First-principles data

When a silicon atom occupying a magnesium lattice site in Mg₃CdTe₄ (P-43m, no. 215) (atomically ordered alloy) is calculated with hybrid DFT (HSE06) (remark: a charge may not be stable), the emission width at 300 K (electron capture at charge +2) is 0.37 eV.

We ran PBEsol (partly with r2SCAN force constants) + T-matrix on a hydrogen atom occupying a nitrogen lattice site in zinc blende BN (charge q = 0, with off-site relaxation of H) (remark: not checked against measurements; from a small supercell, whose images affect the defect strongly; rough, as a distortion around the defect is nearly unstable) and found that its lowest resonant phonon-scattering frequency (sharp or broad, from the scattering phase shifts) is 9.4 THz.

We ran r2SCAN ΔSCF on r2SCAN+rVV10 geometries on a surface Zr atom (bonded to 8 O; 1.9 Å below the adsorbate-free surface's top heavy atom) beside intact adsorbed Si(nPr)(OMe)3 on hydroxylated monoclinic ZrO₂(-111) surface (4.5 bridging OH/nm²) (adsorbate coverage of 0.75 per nm²) (remark: its lab check passed, but had no case like this; its calibration, in a metal, may not carry over; a bond of the surface opens; less sure for a transition metal in a compound) and found that its core-level Zr 3d5/2 binding energy (from the vacuum level of the adsorbate-free surface, calibrated to one measured line) is 186.31 eV.

When the dissociation of adsorbed CH₂C into adsorbed CHC and H on N-precovered Ir(111) (3.9 N atoms per nm²) (slab cell with a surface area of 1.03 nm²) is calculated with harmonic transition-state theory on rev-vdW-DF2 (remark: this method missed its lab check on clean surfaces' barriers), the log10 of the forward rate constant in s⁻¹ (200 °C) is -2.7, the log10 of the forward rate constant in s⁻¹ (300 °C) is 0.2, the log10 of the forward rate constant in s⁻¹ (400 °C) is 2.2 and the log10 of the backward rate constant in s⁻¹ (300 °C, per site at unit coverages) is 6.1.

When the recoil ejection of Cl from the surface of AlN(0001), with NH2 on three in four of the top Al atoms and NH3 on the rest, then modified (NH2 replaced by Cl: 1.0 per nm²) (outward normal impulse on the chlorine atom, bound to 1 surface aluminum atom and recessed 0.22 Å from the highest atom, 1.00 nm² simulation cell at 0 K) is calculated with HSE06 on r2SCAN geometries (remark: not checked against measurements), the frozen-atom removal energy (to take neutral Cl far away with every atom frozen) is 5.21 eV.

We ran r2SCAN on r2SCAN+rVV10 geometries on an N atom (bonded to C and W) of intact adsorbed W(NtBu)2(NMe2)2 on bare Cu(111) (coverage 0.67 per nm²) (remark: a charge-transfer final state, so the main line may lie higher) and found that its Bader charge of N (with the core hole, counting its charge) is -1.13 e and its adsorbate's gain of Bader electrons with the core hole (which overstates the charge transfer) is 0.80.

When the nearest metal to an H on metal at an O vacancy holding one H (charge +1) in a-Ga-Zn-O (cation ratio Ga:Zn = 2:1) is calculated with HSE06 on r2SCAN geometries (remark: such values missed their lab check; a learned potential made the glass; some sites include a lasting rearrangement of the glass), the size of the quadrupole coupling C_Q of ⁷¹Ga (mean over 23 sites where that is Ga) is 19.2 MHz, the size of the quadrupole coupling C_Q of ⁷¹Ga (lowest of 23 sites where that is Ga) is 8.5 MHz, the size of the quadrupole coupling C_Q of ⁷¹Ga (highest of 23 sites where that is Ga) is 29.3 MHz, the scatter (1σ) of the size of the quadrupole coupling C_Q of ⁷¹Ga (over 23 sites where that is Ga) is 6.3 MHz, the size of the quadrupole coupling C_Q of ⁷¹Ga (mean over the 18 sites where it's bonded to 3 O and 1 H) is 20.0 MHz and the size of the quadrupole coupling C_Q of ⁷¹Ga (mean over the 5 sites where it's bonded to 4 O and 1 H) is 16.1 MHz.

We ran DFT (LDA) on Bi/Na-substituted CaTiO₃ in the perovskite structure (1 Ca-site Bi and 1 Ca-site Na per 8 f.u.) (configuration: lowest-energy found, stress: none, space group: Pm, axes: pseudocubic (a ≤ b ≤ c)) (remark: not checked against measurements; the perovskite cell's tilts and polarity may come from its cation order) and found that its mean bond angle at the anions that join octahedra is 153.4 degrees and its largest deviation of a cell angle from 90° is 1.2 degrees.

We ran ωB97M-V//ωB97X-D3(BJ) on the gas-phase dissociation LaH(NEtMe)2⁻ → LaH(NEtMe) + NEtMe⁻ (remark: not checked against measurements) and found that its dissociation energy at 0 K is 3.35 eV.

We ran ωB97M-V/SMD//B3LYP-D4 with no outer waters on the uncharged aqueous species [MoO₂(C₂HO₄)₂(H₂O)] (distorted octahedral, singlet, ligand bound by 3 carboxyl O, protonated at carboxyl O ×2; ligand, in any protonation state: oxalate) and found that its lowest Wiberg bond order from Mo to the ligand's carboxyl O is 0.20, its highest Wiberg bond order from Mo to the ligand's carboxyl O is 0.53, its Wiberg bond order from Mo to oxo is 1.85 and its Wiberg bond order from Mo to water is 0.21.

When an O vacancy near the interface of SiO2 on GaN(1-100) (0.7 Å into the amorphous SiO2 from interface 1) is calculated with hybrid DFT (HSE06) (remark: one site in one model; shallow levels aren't counted), the stable charge with the Fermi level at the VBM of GaN is 2 e and the stable charge with the Fermi level at the CBM of GaN is 0.00 e.

We ran DFT (r2SCAN) on an O atom (bonded to 2 In and 2 Ga; 2.96 Å from the defect) at interstitial H (charge +1; as a hydroxyl; nearest metals Ga at 2.3 Å, In at 2.6 Å, Ga at 2.7 Å, In at 2.9 Å and In at 2.9 Å) in amorphous In-Ga oxide (In:Ga = 1:5) (remark: not checked against measurements; a learned potential made the glass; without the cell's charged background, about 0.2 eV higher per unit of positive charge; with the core hole its sign may differ) and found that its initial-state O 1s binding-energy shift (relative to its element's mean in the defect-free film) is 0.67 eV and its initial-state O 1s binding-energy shift (relative to the same atom without the defect) is 0.18 eV.

We ran r2SCAN on r2SCAN+rVV10 geometries on one Ne atom in amorphous TiSi₂O₆ network (at one cell's bottleneck, in a ring of 3 Ti, 3 Si and 6 O atoms, centred 2.17 Å from the nearest atom of the undisturbed glass, closest contact Ne to O 2.45 Å) (remark: not checked against measurements; a learned potential made the glass) and found that its barrier to permeation (highest point of the easiest path through the glass, relative to the free gas) is 0.55 eV and its barrier to diffusion (highest point of the easiest path through the glass, relative to the lowest site) is 0.62 eV.

When a lone Hf adatom at a square-microfaceted A step on Pt(111) is calculated with DFT (PBEsol) (remark: the same calculation in r2SCAN+rVV10 missed its lab check on barriers; the adatom is metastable, as it's lower once it enters or rearranges the surface), the hopping barrier on the upper terrace is 0.181 eV, the hopping barrier along the step's foot is 0.814 eV, the barrier for descending the step by a hop, from its upper edge is 1.104 eV, the Ehrlich-Schwoebel barrier by a hop (descent saddle less terrace saddle) is 0.913 eV, the barrier for descending the step by exchange, from its upper edge is 0.128 eV and the Ehrlich-Schwoebel barrier by exchange (descent saddle less terrace saddle) is -0.062 eV.

When an F atom (in a molecule with no bond to the surface; bonded to Br) of intact adsorbed BrF3 on α-cristobalite SiO₂ (101) with silanol number αOH = 4.9 nm⁻² (single silanols) (adsorbate coverage of 0.61 per nm²) is calculated with r2SCAN ΔSCF on r2SCAN+rVV10 geometries (remark: its lab check passed, but had no case like this; less sure, as electrons probably drifted into a level that the hole pulls down), the core-level F 1s binding energy (from the vacuum level of the adsorbate-free surface, calibrated to one measured line) is 692.17 eV.

We ran ωB97M-V/SMD//B3LYP-D4 on the aqueous cleavage of the Si-C bond of Si(OH)-CH2 at a corner of the cage Si4(CH2)6, whose other corners bear H (a cluster model of SiC) by acid hydrolysis with H3O⁺ (3 further explicit waters, etchant at 1 mol/L, an alternative to the lowest path found, direct path with no adduct) (remark: this method missed its lab check; probably too high, as the hydronium must stay beside the bond) and found that its Gibbs energy barrier at 25 °C (largest rise from the reactants or any minimum reached first) is 166.3 kJ/mol.

We ran r2SCAN+rVV10 on rescaled r2SCAN geometries on interstitial Cl in Hf (P63/mmc) (most stable site, Cl next to 6 Hf, Cl taken from Cl2 gas) (remark: not checked against measurements) and found that its solution energy (without zero-point energy) is -0.96 eV and its solution energy (with zero-point energy from r2SCAN) is -0.91 eV.

We ran DFT (r2SCAN) on a Zn atom (bonded to 4 O; to 5 O without the defect; 3.41 Å from the defect) at an O vacancy (charge +2; the missing O was bonded to 2 Ga and 1 Zn; nearest metals Ga at 1.4 Å, Zn at 2.2 Å, Ga at 2.5 Å, Zn at 2.7 Å and Zn at 2.8 Å) in amorphous In-Ga-Zn oxide (In:Ga:Zn = 2:1:3) (remark: such values missed their lab check; a learned potential made the glass; includes a lasting rearrangement of the glass) and found that its quadrupole coupling C_Q of ⁶⁷Zn is 28.2 MHz and its field-gradient asymmetry η is 0.23.

When an O atom (bonded to 4 Zn; 2.64 Å from the defect) at an O vacancy holding one H (charge -1; as H on metal; the missing O was bonded to 2 Ga and 1 Zn; nearest metals Ga at 1.4 Å, Ga at 1.6 Å, Zn at 1.7 Å, Zn at 3.2 Å and Zn at 3.3 Å) in a-Ga-Zn-O (cation ratio Ga:Zn = 1:5) is calculated with LAK on r2SCAN geometries (remark: such values missed their lab check; a learned potential made the glass; it may ionize in a larger cell; metals trap two of the electrons, and in HSE06 such forms are almost never as stable as charge +1), the quadrupole coupling C_Q of ¹⁷O is 1.98 MHz.

When WCl₅ on Cl-terminated Si(111), all top-layer Si dangling bonds capped by Cl (intact molecule, surface coverage 0.87 nm^-2) is calculated with r2SCAN+rVV10, the shortest nonbonded distance from adsorbate Cl to surface Cl is 3.55 Å and the largest change in W-Cl bond length on adsorption is 0.003 Å.

We ran r2SCAN+rVV10//rev-vdW-DF2 on the reaction Hf(CH3O)(MeCp)2(NH2)* → Hf(CH3OH)(MeCp)2(NH)* on Hf/N-terminated HfN(100) (remark: this method puts whole depositions too far uphill; a pose with a barely broken bond is lower) and found that its reaction energy (each species adsorbed separately) is 1.97 eV.

When an O atom (bonded to 2 In, 1 Ga and 1 Zn; 3.16 Å from the defect) at interstitial H (charge -1; as a hydroxyl; nearest metals In at 2.4 Å, Ga at 2.5 Å, In at 2.5 Å, In at 2.6 Å and Zn at 2.7 Å) in amorphous In-Ga-Zn-O (In:Ga:Zn = 4:1:1) is calculated with LAK on r2SCAN geometries (remark: such values missed their lab check; a learned potential made the glass; it may ionize in a larger cell; metals trap two of the electrons, and in HSE06 such forms are almost never as stable as charge +1; includes a lasting rearrangement of the glass), the quadrupole coupling C_Q of ¹⁷O is 1.52 MHz.

When hydrogen at an interstitial site in Ti₃SiC₂ (P6₃/mmc, no. 194) (another low-energy site, H coordinated by 3 Ti, 3 Si and 1 C, 2.03 Å from the nearest ideal Si site) is calculated with DFT (r2SCAN), the shortest H-Ti distance is 2.01 Å, the shortest H-Si distance is 2.15 Å and the shortest H-C distance is 2.22 Å.

When the reaction Rh(cod)(Cp)* → Rh(cyclo[CH2CH2CHCHCH2CHCHCH])(Cp)* + H* on Rh(111) precovered with 7.6 CO per nm² (1.57 nm² cell, cod: 1,5-cyclooctadiene) is calculated with rev-vdW-DF2 (remark: the barrier may be too high, as the path starts above the reactants' lowest state), the C-H distance in the transition state (breaking bond) is 1.60 Å, the magnitude of the transition state's imaginary frequency (rigid slab) is 381 cm-1, the net Bader charge on the adsorbate in the transition state is 0.85 e and the zero-point correction to the forward barrier is -0.10 eV.